When Al2S3 (C2/m, #12) ((001) in-plane biaxial strain of -1%) is calculated with r2SCAN+D3(BJ), the strain energy per atom is 1.839 meV/atom and the mean in-plane stress (negative in compression) is -1.347 GPa.

When Zr2Ti2GeSi (P4mm, #99) ((001) in-plane biaxial strain of -1%) is calculated with LDA (VWN), the average DOS within approximately ±0.2 eV of the Fermi level is 0.872 states/eV per atom.

We ran PBEsol on YAgSSe (Cmm2, #35) and found that its longitudinal sound speed in the polycrystalline material is 4.254 km s⁻¹, its polycrystalline shear wave velocity is 2.290 km s⁻¹ and its elastic-constant Debye temperature T_D is 271.0 K.

When Mg3Y6AlIn2 (Immm) is calculated with r²SCAN, the average DOS within approximately ±0.4 eV of the Fermi level is 0.599 states/eV per atom, the max. Γ phonon freq. (computed cell) is 242.9 cm⁻¹ and the MgY2Al–MgY2In mixing energy (Fm-3m endmembers as reference) is -0.879 meV/atom.

When Ti3NbAl4 (C2/m, #12) is calculated with r2SCAN+SOC, the ΔE_f is -0.45 eV atom⁻¹.

We ran PBEsol on TlRbHgTe (F-43m, #216) (remark: doubtful) and found that its static dielectric constant κ is 21.4.

We ran PBEsol on Ga4SnSb2Te (I-42m, #121) and found that its mean atomic volume is 29.1 Å3/atom.

When Li2SnF6 (P-31m, #162) is calculated with HSE06, the calculated E_gap is 7.87 eV.

When CsCuCdS2 (Cmme, #67) is calculated with r²SCAN, the ΔE_f is -0.90 eV atom⁻¹.

We ran PBEsol on GaAl2BN4 (I-42m, #121) (P = 9 GPa) and found that its mean atomic volume is 9.0 Å3/atom.

When Sc2SbAsO6 (R3m, #160) ((10-10) in-plane biaxial strain of +1.6%) is calculated with HSE06, the calculated E_g (direct) is 5.223 eV, the strain energy per atom is 3.030 meV/atom and the mean in-plane stress (negative in compression) is 2.039 GPa.

When CdZn3W4O16 (P2, #3) ((100)-plane biaxial strain: +2%, cell clamped out of plane) is calculated with optB88-vdW, the calculated E_gap is 2.92 eV.